Calculated properties

## C (carbon) (space group No. 166), two-dimensional (2D) nanosheet, 2 layers
rev-vdW-DF2 results
average nearest-neighbor distance: 1.423 angstrom
vertical distance between the top and bottom atoms: 3.488 angstrom

## Ni3Cd3S4 (space group No. 6), P_S center (next to 1 Ni), 12.5% P
PBE results
remark: doubtful
DOS near E_F (about ±0.4 eV): 0.459 states/eV per atom